In DB (neighbors: 2 As, 1 O) near the HfO₂/InAs(001) interface (In-terminated InAs), 0.3 Å into the InAs from interface 1, the upper cation-terminated (001) face of InAs against HfO2, total charge 0, reaction: In• + NH3 → In-NH2 + H / HSE (remark: one path at one site in one model; the released atom ends up bonded, not free; not checked against measurements) / transition-state energy relative to the isolated neutral dangling bond and gas-phase NH₃: 2.08 eV / relative energy of the final state (zero: separated neutral dangling bond and NH₃ gas molecule): 1.16 eV